DFT results

the elementary step Ti(CH3CH(CH2)CH3)I3* → Ti(CH3C(CH2)CH3)I3* + H* over Al3Ti(110) with Al termination was studied in rev-vdW-DF2 (remark: further bonds break past the saddle), where its r(C···H) of the scissile bond in the transition structure equals 1.85 angstrom, its imaginary frequency of the transition state (magnitude, rigid slab) equals 627 cm⁻¹, its net Bader charge of the adsorbate at the transition state equals -1.84 e and its ZPE(TS) − ZPE(reactant state) equals -0.23 eV.
Within harmonic transition-state theory on RPBE//rev-vdW-DF2, PH3(ads) → PH2(ads) + H(ads) on Si-terminated tetragonal MoSi2(112) (remark: the saddle has no imaginary mode on a rigid slab) is found to have a log10 of the forward rate constant in s⁻¹ at 200 °C of 7.9, a log10 of the forward rate constant in s⁻¹ at 300 °C of 8.5, a log10 of the forward rate constant in s⁻¹ at 400 °C of 8.8, a log10 of the reverse rate constant in s⁻¹ at 300 °C, per site at unit coverages of 0.9 and a log10 of the reaction probability per gas-surface collision at 300 °C of -5.3.
Within r²SCAN with semicore states, an O atom (bonded to 4 In at 2.11 to 2.26 Å) in a-InGaZnO (In:Ga:Zn = 10:1:1) (pristine, quenched model 4) (remark: such values missed their lab check; a learned potential made the glass) is found to have a ¹⁷O quadrupolar coupling constant C_Q of 0.99 MHz.
Within rev-vdW-DF2//r²SCAN+rVV10, the reaction Cl* + H* → HCl(g) (recombinative desorption) at the two atoms of one dimer (Si-Cl and Si-H) on H-terminated Si0.25Ge0.75(001)-(2×1) apart from the reaction site, pseudomorphically strained to Si (−3.0%) (2.36 nm² supercell) (remark: not checked against measurements; one random arrangement of the alloy) is found to have a net reaction energy to the desorbed, separated products of 2.69 eV.
the reaction Ru(EtCp)(dmpd)* + O* → Ru(dmpd)* + cyclo[C(CH2CH3)(O)CHCHCHCH]* on Ru(0001) precovered with 5.0 O per nm² (1.59 nm² cell, dmpd: 2,4-dimethylpentadienyl) was studied in harmonic transition-state theory on optB88-vdW//rev-vdW-DF2 (remark: the same calculation in rev-vdW-DF2 missed its lab check on clean surfaces' barriers; a lower path, on which other bonds change too, may exist; DFT didn't follow the whole path; may be too fast, as any rise to the separated fragments isn't counted), where its log10 of the site-normalized forward rate constant in s⁻¹ at unit coverages, 200 °C equals -6.8, its log10 of the site-normalized forward rate constant in s⁻¹ at unit coverages, 300 °C equals -3.3 and its log10 of the site-normalized forward rate constant in s⁻¹ at unit coverages, 400 °C equals -0.9.
Within r²SCAN-D4//ωB97X-D3(BJ), the gas-phase ion-pair formation e⁻ + SiF3(NMe2) → SiF2(NMe2)⁺ + F⁻ + e⁻ (remark: not checked against measurements) is found to have a thermochemical threshold Eth(0 K) of 10.73 eV.
Within LAK on r²SCAN geometries, an O atom (bonded to 1 In, 1 Ga and 1 Zn; to 1 In, 1 Ga and 2 Zn without the defect; 3.59 Å from the defect) at interstitial H (charge -1; as a hydroxyl; nearest metals Ga at 2.4 Å, Zn at 2.6 Å, Ga at 2.6 Å, In at 2.7 Å and In at 2.9 Å) in amorphous InGaZnO4 (cooled at 3 K/ps) (remark: such values missed their lab check; a learned potential made the glass; metals trap two of the electrons, and in HSE06 such forms are almost never as stable as charge +1; includes a lasting rearrangement of the glass) is found to have a ¹⁷O quadrupolar coupling constant C_Q of 3.80 MHz.
The reaction Si-Si + H2O → Si-OH + H-Si of one molecule with one Si-Si bond in a-SiC:H with 42 at.% H (modeled as Si40C44H60) (at one 2.49 Å bond picked for a low product, with the attacked Si bonded to 1 H, 2 C and 1 Si, and the leaving Si to 3 C and 1 Si at angles of 98°, 107° and 135° to the bond) was studied in r²SCAN on r²SCAN+rVV10 geometries (remark: the same calculation in r2SCAN+rVV10 missed its lab check on reaction energies; the glass is a bond-switching model), where its reaction energy ΔE referenced to the isolated molecule and the bare glass, negative if favorable equals -1.40 eV.
the gas-phase dissociative ionization e⁻ + RuMeF3 → RuMeF2⁺ + F + 2 e⁻ was studied in r²SCAN-D4//ωB97X-D3(BJ) (remark: not checked against measurements; a ground state's spin is unsure), where its thermochemical threshold Eth(0 K) equals 12.85 eV.
The reaction BCl3 → BCl2* + Cl* (opening one of the surface's Si-O bonds) on dried a-SiO2 with strained, exposed Si sites and 1.4 free OH/nm² (surface cell area 1.45 nm²) was studied in ωB97M-V//r²SCAN+rVV10 with a CCSD(T) cluster correction (remark: not checked against measurements; one patch of a glass that a learned potential made; the slab has a lower form), where its ΔE_rxn (separated reactants → adsorbed products) equals -1.80 eV.
Within ωB97M-V//ωB97X-D3(BJ), the entrance-channel complex of the gas-phase SiH3N(CH3)2 + BCl3 → SiH2ClN(CH3)2 + BHCl2 exchange reaction (spin-zero state) (remark: not checked against measurements) is found to have an enthalpy at 298 K with respect to the infinitely separated reactants of -106.3 kJ/mol.
Randomly placed Ru atoms on Rh sites in RhAl [Pm-3m] (2.8 per 100 lattice sites, or 6% of the Rh sites) was studied in DFT (PBEsol), where its ρ_calc equals 8.21 g cm⁻³ and its volume change relative to the perfect crystal with the same number of lattice sites (uncertainty at least 0.5 percentage points) equals 0.1 %.